DFT results

Compound; System; Method; Remark; O K-edge XANES peak height (absolute cross section, peak 1 of 2) [Mb]; O K-edge XAS peak cross-section (peak 2 of 2) [Mb]
a-In–Ga–Zn–O with cation ratio In:Ga:Zn = 5:1:3; "O atom (of a hydroxyl; neighbours Zn at 2.20 Å (which has 5 O), In at 2.25 Å (6 O), In at 2.32 Å (5 O), In at 2.46 Å (6 O); H at 0.975 Å; 0.98 Å from the defect) at interstitial H (charge +1; as a hydroxyl; nearest metals Zn at 2.6 Å, In at 2.6 Å, In at 2.7 Å, In at 2.7 Å and In at 2.8 Å), 1 eV broadening, energy scale calibrated to ZnO's measured peak"; LAK with a full core hole on r2SCAN geometries; "not checked against measurements; a learned potential made the glass"; 1.04; 1.10